GeBi4Te7 in P-3m1
functional: HSE06@PBE
computed band gap: 0.68 eV
measured: band gap 0.21 eV (electrical resistivity)

Na2CoGaO4 in C2/m, +0.8% uniaxial strain along [010]
functional: HSE03
computed band gap: 3.97 eV

Gd2SeP in R-3m
functional: DFT-PBEsol
computed band gap: 0.00 eV

ordered InCl0.75Br0.25 in P4/mmm
functional: TASK
computed band gap: 1.97 eV

rhombohedral elemental antimony, +1.5% uniaxial strain along [11-20], other dimensions held
functional: DFT-PBE
computed band gap: 0.00 eV
measured: unstrained Sb (amorphous): band gap 0.1 eV

IrCu2 in P-3m1
functional: LAK
computed band gap: 0.00 eV

FeNi2Ge in P4/mmm, -1% biaxial strain in the (001) plane
functional: LDA (VWN)
remark: not the ground state
computed band gap: 0.00 eV

BaCaTi2O6 in I-42m, +1.2% biaxial strain in the (100) plane
functional: HSE03
computed band gap: 3.24 eV

ordered WS1.5Se0.5 in P3m1, -0.5% biaxial strain in the (0001) plane
functional: GW (G₀W₀@PBE)
remark: doubtful
computed band gap: 1.30 eV

spinel zinc indate in Fd-3m, -1.2% uniaxial strain along [001]
functional: DFT-PBE
computed band gap: 1.17 eV

ZnSn3O4 in Pmm2
functional: HSEsol
computed band gap: 0.90 eV

SnPt2S6 in P-3m1, -1% biaxial strain in the (0001) plane
functional: DFT-HSE06
computed band gap: 0.95 eV

KLiTa2O6 in R32
functional: DFT-HSE06
computed band gap: 3.93 eV

trisodium arsenide in P6_3/mmc, on the lattice of Na3Sb
functional: PBE0
computed band gap: 0.96 eV

SnSi2O6 in C222, on the lattice of GeSi2O6
functional: HSE06@PBE
computed band gap: 5.12 eV

KCrS2 in R-3m
functional: DFT-PBEsol
computed band gap: 0.94 eV

YHfNO2 in Pmma
functional: HSE06@PBE
computed band gap: 2.19 eV

TaInSe2 in P-6m2
functional: DFT-PBE
computed band gap: 0.00 eV

magnesium titanium trioxide in P4mm
functional: WC
computed band gap: 2.90 eV
measured: MgTiO3 (R-3): band gap 3.7 eV (298 K)

beta-tungsten silicide, +0.75% biaxial strain in the (10-10) plane
functional: SCAN
computed band gap: 0.33 eV
measured: WSi2 (hexagonal, P6222): band gap 0.4 eV (film, from temperature dependence of resistivity, resistivity versus temperature)

InAu7O4 in C2/m
functional: DFT-r2SCAN
computed band gap: 0.68 eV

In2GaAlAs4 in Pm
functional: vdW-DF
remark: doubtful: so small a gap may close between the k-points
computed band gap: 0.03 eV

In2SnO5 in Pnma
functional: HSE06@PBE
computed band gap: 2.45 eV

MnCoPd2 in Pmmm, +2.4% biaxial strain in the (100) plane
functional: DFT-r2SCAN
computed band gap: 0.00 eV